Calculated properties

Formula & Case & Functional & Remark & Solution energy referenced to bulk Ge [eV] & Solution energy referenced to the isolated Ge atom [eV] \\
\hline
interstitial metal atom, Ge, in organosilicate low-k dielectric (SiCOH) with [CH3]/[Si] = 2/3 & charge +2, Fermi level at the gap centre, ⟨lowest-energy site⟩ averaged over the simulation cells & PBEsol on r2SCAN geometries & not checked against measurements; the glass is a bond-switching model & 4.26 & 0.11 \\